Computed values

- elementary step SiClCH₃* + * → CH₃* + SiCl* on Si-terminated TiSi₂(111) in the C54 phase: rev-vdW-DF2 C–Si distance in the transition state, breaking bond 2.38 angstrom, magnitude of the TS imaginary frequency with the slab atoms held fixed 233 cm^-1, q_Bader(ads) at the TS -0.56 e, ΔZPE‡ (forward) -0.05 eV